DFT results

Within r2SCAN meta-GGA, a Zn atom (bonded to 4 O; 2.42 Å from the defect) at interstitial H (charge +1; as a hydroxyl; nearest metals Zn at 2.2 Å, Ga at 2.4 Å, Zn at 2.4 Å, In at 2.6 Å and In at 2.8 Å) in In-Ga-Zn oxide (amorphous, 2:1:1 metal atomic ratio) (remark: not checked against measurements; a learned potential made the glass; without the cell's charged background, about 0.2 eV higher per unit of positive charge; with the core hole its sign may differ) is found to have an initial-state chemical shift of the Zn 1s binding energy from its mean in the defect-free film of 0.10 eV and a Zn 1s binding energy shift in the initial-state approximation, relative to the same atom without the defect of 0.40 eV.